First-principles data

Q: What does vdW-DF-cx give for HfTiFe2Ir2Ga2 (space group P-4m2, tetragonal)?
A: The DOS near EF (about ±0.4 eV) is 0.356 states/eV per atom.